Formula & System & Method & Remark & Change in the top electron barrier on going from the stoichiometric to the off-stoichiometric interface [eV] \\
\hline
polar Pca2_1 Hf$_{0.5}$Zr$_{0.5}$O$_2$(001) slab between the O faces of two RuO$_2$(100) electrodes shorted together & 8 cation planes thick, ordered alloy, rutile RuO2 strained to fit the film, abrupt single-domain model, polarization counted from cubic fluorite, with 1/2 O added and 1/2 H added for each outermost cation at its top interface, polarized away from the top interface & RPBE on r²SCAN+rVV10 geometries & not checked against measurements; sensitive to spin; the film became distorted at an interface; sensitive to spin in the reference capacitor; the reference film became distorted at an interface & 0.12 \\